Simulation summary

[rev-vdW-DF2//r²SCAN+rVV10] bare tungsten(110), MoCl5 adsorbed on a full inhibitor layer of ethanol (bound by EtOH → C2H5O* + ½ H2; 6.7 per nm²), lateral cell area: 1.48 nm² (remark: not checked against measurements; the adsorbed precursor is ionized, so this holds only at about one per cell): molecular adsorption energy (negative if bound) = -1.69 eV
[ωB97M-V//r²SCAN+rVV10] NH2/NH-terminated amorphous Si3N4 (4.3 NH2/nm², 4.3 NH/nm²), Mo(CO)6 adsorbed on a full inhibitor layer of HCOOH (bound by HCOOH + NH2* → CHO2* + NH3; 4.3 per nm²), lateral cell area: 1.16 nm² (remark: not checked against measurements; one patch of a glass that a learned potential made; the slab has a lower form): molecular adsorption energy (negative if bound) = -0.62 eV
[optB88-vdW//r²SCAN+rVV10] bare Ru(0001), bis(ethylcyclopentadienyl)ruthenium adsorbed on a full inhibitor layer of butanoic acid (bound by nPrCOOH → C4H7O2* + ½ H2; 6.3 per nm²), 1.57 nm² cell (remark: not checked against measurements): molecular adsorption energy (negative if bound) = -0.74 eV
[optB88-vdW//r²SCAN+rVV10] bare copper(111), TaCl5 adsorbed on a full inhibitor layer of butanethiol (bound by BuSH → C4H9S* + ½ H2; 6.1 per nm²), lateral cell area: 1.48 nm² (remark: not checked against measurements): molecular adsorption energy (negative if bound) = -0.66 eV
[optB88-vdW//r²SCAN+rVV10] OH-terminated amorphous Al2O3 (7.2 OH nm⁻²), MoO2Cl2 adsorbed on a full inhibitor layer of butylamine (bound by BuNH2 + OH* → C4H10N* + H2O; 3.6 per nm²), lateral cell area: 1.11 nm² (remark: not checked against measurements; one patch of a glass that a learned potential made; the slab has a lower form): molecular adsorption energy (negative if bound) = -0.98 eV
[rev-vdW-DF2//r²SCAN+rVV10] bare molybdenum(110), trimethylindium adsorbed on a full inhibitor layer of butanethiol (bound by BuSH → C4H9S* + ½ H2; 5.9 per nm²), lateral cell area: 1.54 nm² (remark: not checked against measurements): molecular adsorption energy (negative if bound) = -0.37 eV
[r²SCAN+rVV10] pristine (100) surface of TiN, HfCl4 adsorbed on a full inhibitor layer of butylphosphonic acid (bound by BuPO3H2 → PC4H10O3* + ½ H2; 5.6 per nm²), less one molecule per cell,, lateral cell area: 1.78 nm² (remark: not checked against measurements): molecular adsorption energy (negative if bound) = -0.49 eV
[r²SCAN+rVV10] amorphous SiO2 with 4.1 OH per nm², carrying the product of O-H* + Mo(PhEt)2 → O-Mo(PhEt)(PhEt·H)*, H2 adsorbed, 1.45 nm² cell (remark: not checked against measurements; one patch of a glass that a learned potential made; the precursor's own reaction is doubtful; the slab has a lower form): molecular adsorption energy (negative if bound) = -0.08 eV